alpha-Al2O3 (space group R-3c), Au on Al's site, net spin 2 μB at charge 0 and 1 μB at charge -1 by HISS (remark: such barriers missed their lab check, and real ones can be far lower) → Marcus barrier height for electron trapping at the defect with charge 0 2.27 eV, classical hole capture barrier at charge -1 from the configuration coordinate diagram 1.66 eV, Marcus barrier height for hole trapping at the defect with charge -1 1.19 eV
reaction Si3H8* → SiH3SiH2SiH2* + H* on Si-terminated PtSi(011) (axes b < a < c) precovered with 3.8 CH2CHCH2 per nm², 1.58 nm² cell by rev-vdW-DF2 (remark: the saddle has no imaginary mode on a rigid slab) → transition-state Si–H bond length for the bond being broken 1.79 angstrom, Q_ads^TS (Bader, net) 0.11 e, change in forward activation energy on including zero-point energy -0.04 eV
thermal ALD of Pt on Pt(111) from Pt(CH3)2(CO)2, then H2O, doses: 10 Pa for 2 s then 100 Pa for 10 s, with 5 s purges by a mean-field microkinetic model on optB88-vdW//rev-vdW-DF2 (worse than guessing on published processes) (remark: this model missed its lab check; the model has no sink for the precursor's carbon, so any that stays limits growth; saturation is unsure, as dense layers rebuild the surface; no growth of Pt, with solid C favoured; that may be false, as this functional puts deposition too far uphill) → net areal density of Pt atoms added per cycle at 100 °C 0.0057 atoms/nm²
CoCp2 adsorbed on Co/Si-terminated CoSi(100) precovered with 1.9 (Cp) per nm², 1.56 nm² cell by r²SCAN+rVV10//rev-vdW-DF2 (remark: the same calculation in rev-vdW-DF2 missed its lab check on clean surfaces; the energy of spin polarization is rev-vdW-DF2's; the slab's lower magnetic state isn't used) → adsorption energy ΔE_ads (exothermic negative) -1.30 eV, weakening of adsorption relative to the clean surface (positive if weaker) 0.03 eV
deposition of HfSi(s) from HfF4(g) and 3 SiH3N(CH3)2(g), releasing 3 CH3NCH2(g), 2 SiF2(g) and 6 H2(g) by RPBE//rev-vdW-DF2 (remark: this method missed its lab check, putting depositions too far uphill) → electronic reaction energy ΔEr 6.67 eV, ΔrG at 200 °C, pi = 1 bar for every gas 1.66 eV, ΔrG at 300 °C, pi = 1 bar for every gas 0.78 eV, ΔrG at 400 °C, pi = 1 bar for every gas -0.11 eV
NH2/NH-terminated β-Si3N4(0001) (6.0 NH2 nm⁻², 6.0 NH nm⁻²), band of the Mo-N stretch of N bonded to Mo and Si (mixed with the twist of NH2 bonded to two Si; Si-N stretch of N bonded to Mo and Si; one mode per cell) at the reacting site after the step N-MoF5* + N2H4 → N-MoF4(NHNH2)* + HF (earlier: MoF6 binds at N-H and loses F as HF; one surface proton had also moved), 1.5 nm² cell by GGA-PBEsol (remark: the product may have lower forms) → average interatomic distance in the bonds that stretch 1.776 angstrom
alpha-quartz GeO2 (space group P3121), F on O's site next to Si on Ge's site, charge 0, spin 1/2, about C1 symmetry, nucleus: Ge with 3 O at 1.77 to 1.78 Å, with the most spin by HSE (remark: this charge is never the stable one) → ⁷³Ge quadrupolar coupling constant -9.04 MHz, quadrupolar asymmetry parameter ηQ 0.77, N↑ − N↓ in the atom's Voronoi cell 0.502 electrons, Ns↑ − Ns↓ in the atom's PAW sphere 0.215 electrons, local p-channel spin population (PAW-sphere projection) 0.161 electrons, d contribution to the site's PAW-sphere spin magnetisation 0.007 electrons
the aqueous oxidation of the Zn-Te bond of Zn(OH)(H2O)2-TeH (a cluster model of ZnTe) by H2O2, 3 further explicit waters, etchant at 1 mol/L, multistep oxidation by ωB97M-V/C-PCM//B3LYP-D4 (remark: this method missed its lab check; probably too high, as this functional overestimates saddles with a long O-O bond; the metal has fewer neighbors than in many solids, so may react far more easily than its film; the metal may hold too few waters; ωB97M-V's barriers on metals are below measured ones) → overall free-energy barrier ΔG‡ (25 °C, largest climb from the reactants or any earlier minimum) 102.4 kJ/mol, base-10 logarithm of the per-bond Eyring rate in s⁻¹ at 25 °C and an etchant concentration of 1 mol L⁻¹ -5.2
arsenic-substituted Al0.67Sc0.33N in the wurtzite structure at an anion-site concentration of 8.33%, stress-free, one quasi-random Al32Sc16N44As4 cell, lowest unconstrained path found for polarization reversal in 48 formula units by r²SCAN+rVV10 (remark: not checked against measurements) → transition-state energy for polarization switching, relative to the initial polar state 55.8 meV per formula unit
the reaction Rh(acac)(cod)* → Rh(cod)* + acac* on Rh(111) precovered with 2.5 CH3 per nm², 1.57 nm² cell, acac: acetylacetonate, cod: 1,5-cyclooctadiene by r²SCAN+rVV10//rev-vdW-DF2 (remark: the same calculation in rev-vdW-DF2 missed its lab check on clean surfaces' barriers; the layer rearranges into a higher form than its reference, and a lower one may exist; the search may have missed a lower arrangement of the layer; any barrier to entering the layer is left out; DFT didn't follow the whole path; the slab's lower magnetic state isn't used) → transition-state energy relative to the gas-phase reactant -2.38 eV
adsorbed atomic H on Si-terminated NbSi2(10-12) precovered with CH3O at 7.8 × 10¹⁴ cm⁻², 1.53 nm² cell by rev-vdW-DF2 (remark: the surface itself rearranges) → net charge of the adsorbed species by Bader analysis -0.52 e, adsorption-induced work function change -0.01 eV, highest harmonic wavenumber of the adsorbate 1425 cm^-1
reaction EtCpH* → (EtCp)* + H* on Ni/Si-terminated NiSi(111) precovered with 1.9 (EtCp) per nm², 1.54 nm² cell, EtCpH: 1-ethylcyclopentadiene by rev-vdW-DF2 (remark: not checked against measurements) → reaction energy E_rxn, non-interacting separate adsorbates -0.58 eV
amorphous Ga-Zn mixed oxide with a molar Ga-to-Zn ratio of 1:2, H atom (neighbours Ga at 1.58 Å (which has 3 O); nearest O at 2.70 and 2.71 Å) at an O vacancy holding one H (charge 0; as H on metal; the missing O was bonded to 2 Ga and 1 Zn; nearest metals Ga at 1.7 Å, Ga at 2.0 Å, Zn at 2.1 Å, Zn at 2.5 Å and Zn at 3.4 Å) by r²SCAN (remark: not checked against measurements; a learned potential made the glass; this form is never the stable one in HSE06) → isotropic part of the ¹H hyperfine tensor 81.5 MHz, ¹H HFCC (smallest-magnitude principal component) 74.5 MHz, principal value of A(¹H) with the second-largest magnitude 75.8 MHz, largest-magnitude principal value of the ¹H hyperfine tensor 94.1 MHz
amorphous Si2N2O with 1.7 NH2, 3.4 OH and 3.4 NH per nm², etch step (*NH)2(*O)SiF + HF(g) → (*NH)(*O)SiF2 + *NH2 (HF breaking the Si-N back bond), at the Si that starts bonded to F at 1.59, O at 1.64, N at 1.69 and N at 1.71 Å, whose 1.71 Å bond breaks, 1.18 nm² cell by RPBE//r²SCAN+rVV10 (remark: r2SCAN+rVV10 missed its lab check on barriers; a higher saddle may lie on the way; its edge-sharing tetrahedra may be unusually reactive; one patch of a glass that a learned potential made; one site of one small amorphous model; the surface is metastable, as it has a lower form) → activation energy Ea with respect to the adsorbed reactant state 1.24 eV
AlH3(N(CH3)3) adsorbed on Al/Co-terminated CoAl(110) precovered with 6.6 Cl per nm², 0.91 nm² cell by rev-vdW-DF2 (remark: the layer rearranges into a higher form than its reference, and a lower one may exist) → maximum Al-H bond length within the adsorbate 1.83 angstrom
interstitial Sb in amorphous Ru50Ti50, relaxed from the largest voids, mean over sites by RPBE on r²SCAN geometries (remark: not checked against measurements; a learned potential made the glass) → E_sol vs. bulk Sb 0.30 eV, solution energy at the easiest hop's saddle against bulk Sb 1.13 eV
polar orthorhombic (Pca21) Hf0.5Zr0.5O2 with Al on 12.5% of the cation sites and Mo on 6.25% of the cation sites, stress-free, one quasi-random Hf13Zr13Al4Mo2O64 cell, single domain, axis 1 the long one and 3 along the polarization as counted from fluorite by GGA-PBEsol (remark: not checked against measurements) → stress-form piezoelectric constant (e33) -1.96 C/m2, stress-form piezoelectric constant (e31) -2.74 C/m2, stress-form piezoelectric constant (e32) -2.05 C/m2, stress-form piezoelectric constant (e15) -0.59 C/m2, stress-form piezoelectric constant (e24) 0.67 C/m2
α-cristobalite SiO2(101) at a hydroxyl coverage of 4.9 nm⁻² (one OH per silanol Si), reaction Y-O-H* + GaMe3 → Y-O-GaMe2* + CH4 (next cycle's ligand exchange; following O-H* + YCp3 → O-Y(C5H5)2* + CpH and then O-Y(C5H5)2* + H2O → O-Y(C5H5)(OH)* + CpH and then O-Y(C5H5)(OH)* + H2O → O-Y(OH)2* + CpH; the grafted Y is bonded to three O and one OH of the surface), 1.63 nm² cell by HSE06-D3(BJ)//r²SCAN+rVV10 with a ωB97M-V cluster correction (remark: r2SCAN+rVV10 missed its lab check on barriers; a surface group had already gained or lost an atom, unlike in the equation; the starting fragment isn't quite the equation's) → reaction barrier with respect to the adsorbed initial state 1.59 eV, energy of the activated complex with the isolated reactants taken as zero 0.13 eV, Ea,rev (from adsorbed products) 1.66 eV
Lu dopant on the Hf site at the 180° (010) domain wall in orthorhombic Pca2_1 Hf0.5Zr0.5O2, with the tetragonal pattern reversed and the polar layers in register, which is locally Pbca, cations ordered in planes that alternate along c, charge -1, defect at (0, 0, 0) of the non-polar parent's cell, one defect per 53 Å² of wall, wall moving with oxygen crossing the cation plane by HSE06 on r²SCAN+rVV10 geometries (remark: not checked against measurements; uncorrected for its images' field, which can attract the wall) → ΔE‡ of the domain-wall step through the defect, easier direction 0.966 eV, domain-wall step barrier through the defect, harder direction 0.983 eV, overall activation energy for the domain wall to cross the defect, easier direction 0.966 eV, Ea for domain-wall motion past the defect (overall, hard direction) 0.983 eV
Zr monomer at an A step (square microfacet) on Ag(111) by transition-state theory on PBEsol with r²SCAN+rVV10's prefactor (remark: the same calculation in r2SCAN+rVV10 missed its lab check on barriers; the adatom is metastable, as it's lower once it enters or rearranges the surface; functionals disagree on its spin; the prefactor is assumed, and may be tenfold off; only a scale, as the barrier is under 3 kT) → interlayer mass-transport rate per path, exchange mechanism, downward, at 25 °C 7e+11 s⁻¹, interlayer mass-transport rate per path, exchange mechanism, downward, at 100 °C 8.1e+11 s⁻¹, interlayer mass-transport rate per path, exchange mechanism, downward, at 250 °C 9.7e+11 s⁻¹, interlayer mass-transport rate per path, exchange mechanism, downward, at 400 °C 1.1e+12 s⁻¹
(Ca, W) co-doped monoclinic ZrO2 (P21/c) with 3.12% Ca and 3.12% W on the cation sites, stress-free, one quasi-random Zr30CaWO64 cell by r²SCAN+rVV10 → effective coordination number (ECN) of Ca 6.8, average first-shell bond length of Ca 2.291 angstrom, effective coordination number (ECN) of Zr 6.7, average first-shell bond length of Zr 2.140 angstrom, effective coordination number (ECN) of W 6.3, average first-shell bond length of W 1.973 angstrom
H-terminated Ge(111) with one H per top-layer Ge atom, etch step (*Ge)2GeI2 → the surface without it + GeI2(g) (GeI2 leaving; once the site has reacted with 1 HI), 1.25 nm² cell by r²SCAN+rVV10 (remark: this method missed its lab check on barriers; the saddle may be that of another motion) → activation barrier 1.50 eV, overall activation energy with desorption included, taken as the largest climb from any state to a later one 2.10 eV
reaction CoH(tmeda)Cl* → Co(tmeda)Cl* + H* on Co(0001), tmeda: tetramethylethylenediamine by harmonic transition-state theory on RPBE//rev-vdW-DF2 (remark: a pose with a barely broken bond is lower; only an estimate, as no saddle converged) → log10 of the reverse rate constant in s⁻¹ at 300 °C, per site at unit coverages 9.1
amorphous In-Ga-Zn-O (In:Ga:Zn = 3:2:1), nearest metal to an H on metal at an O vacancy holding one H (charge -1; with two electrons trapped on metals) by LAK ΔSCF on r²SCAN geometries (remark: not checked against measurements; a learned potential made the glass; without the cell's charged background, about 0.2 eV higher per unit of positive charge; most sites may ionize in a larger cell; some sites include a lasting rearrangement of the glass; most sites are probably less stable than at charge +1) → average Ga 2p chemical shift at 15 gallium sites from the mean gallium binding energy in the defect-free film -0.06 eV, lower end of the range of Ga 2p binding-energy shifts ΔEb at 15 Ga sites (zero at the Ga mean of the film without defects) -0.46 eV, highest Ga 2p core-level shift among 15 Ga sites, relative to the mean Ga 2p binding energy of the defect-free film 0.61 eV, Ga 2p core-level shift (CLS) from the mean Ga 2p binding energy of the defect-free film, averaged over the 7 sites with 3 O and 1 H nearest neighbours 0.02 eV, Ga 2p core-level shift (CLS) from the mean Ga 2p binding energy of the defect-free film, averaged over the 8 sites with 4 O and 1 H nearest neighbours -0.13 eV, average In 3d chemical shift at 12 indium sites from the mean indium binding energy in the defect-free film -0.14 eV